Task: estimate the HSEsol result for a nearest-neighbor Be$_\text{Si}$–O$_\text{i}$ pair in 4H-carborundum [No. 186] (energetically preferred configuration in each charge state) (remark: its two charges lie on unlike sites or axes; not checked against measurements).
Answer: (0/−) acceptor level above the valence band 1.47 eV, d(E$_{T}$ − E$_{V}$)/dp, 0/-1 level 22 meV/GPa and shift per unit pressure of the (0/-1) trap depth measured from the conduction band edge, E$_{C}$ − E$_{T}$ -20 meV/GPa

Task: estimate the r2SCAN meta-GGA result for a nearest-neighbor As$_\text{N}$–V$_\text{N}$ pair in α-gallium(III) nitride (total magnetization (μB): 0 for q = +1, 1 for q = 0, metastable minimum for q = +1) (remark: this method missed its lab check).
Answer: (+/0) donor level above the valence band 1.99 eV and (+/0) donor level below the conduction band 0.38 eV

Q: What does DD-r²SCAN give for Cu$_\text{Zn}$ in wurtzite zinc(II) oxide [No. 186] (spin-polarized, total moment 2 μB at charge state +1 and 1 μB at charge state 0)?
A: The (+/0) donor level above the valence band is 0.55 eV and the (+/0) donor level below the conduction band is 2.80 eV.

Task: estimate the r²SCAN with HSE06 band edges result for Rh on Te's site in alpha-TeO2 [P41212] (remark: less sure for a partly filled d or f shell; the carriers may be the host's own; a charge may not be stable; the host's gap may be too narrow).
Answer: (4+/3+) transition level above the valence band 0.46 eV and (4+/3+) transition level below the conduction band 3.71 eV

Task: estimate the HSE06 hybrid DFT result for interstitial Ta in InAl3As4 [P-43m] (an ordered alloy) (remark: a lower state may be missing; spin-orbit coupling matters here, and is left out; less sure for a partly filled d or f shell; this method missed its lab check).
Answer: (2+/+) double donor level above the valence band 1.13 eV, (2+/+) double donor level below the conduction band 1.02 eV, (+/0) donor level above the valence band 1.58 eV and (+/0) donor level below the conduction band 0.57 eV

Task: estimate the HSE06 hybrid DFT result for Tc$_\text{Al}$ in α-aluminium oxide [No. 167] (energetically preferred configuration in each charge state) (remark: not checked against measurements).
Answer: (+/0) donor level above the valence band 3.97 eV, d(E$_{T}$ − E$_{V}$)/dp, +1/0 level 4 meV/GPa and shift per unit pressure of the (+1/0) trap depth measured from the conduction band edge, E$_{C}$ − E$_{T}$ 47 meV/GPa

Q: What does r²SCAN+rVV10 + SOC give for W-substitutional Cr in freestanding ML 2H-WTe$_{2}$ (remark: such values missed their lab check)?
A: The (0/−) acceptor level above the valence band is 0.71 eV, the (0/−) acceptor level below the conduction band is 0.14 eV, the vacuum-aligned ε(0/-1) is -3.88 eV, the (−/2−) double acceptor level above the valence band is 1.44 eV, the (−/2−) double acceptor level below the conduction band is -0.58 eV and the vacuum-aligned ε(-1/-2) is -3.15 eV.

Task: estimate the G₀W₀@r²SCAN + r²SCAN+rVV10 relaxation energies result for Re$_\text{Al}$ in Al$_{2}$SbAs [No. 115] (ordered phase of the alloy) (remark: spin-orbit coupling matters here, and is left out; less sure for a partly filled d or f shell; not converged with the cell's size; not checked against measurements).
Answer: (+/0) donor level above the valence band 0.64 eV